According to PET-MAD-S 1.6 (machine-learned potential), Rb₂Ca₂H₄ClF [I4/mmm] has a G_VRH of 21.85 GPa, a Young's modulus (Voigt–Reuss–Hill average) of 52.19 GPa, an elastic stiffness c11 of 59.94 GPa, an elastic stiffness c12 of 6.39 GPa, an elastic stiffness c13 of 10.10 GPa and an elastic stiffness c33 of 87.71 GPa.
At the Stillinger-Weber (force field) level, Zn₅S₂Te₃ [Imm2] shows a G_VRH of 31.54 GPa, a Young's modulus (Voigt–Reuss–Hill average) of 83.84 GPa, a highest phonon frequency at q = 0 for the cell used in the calculation of 430.6 cm⁻¹, a Poisson's ratio (Hill) of 0.329, a polycrystalline longitudinal sound velocity of 4.895 km/s and a polycrystalline transverse sound velocity of 2.470 km/s.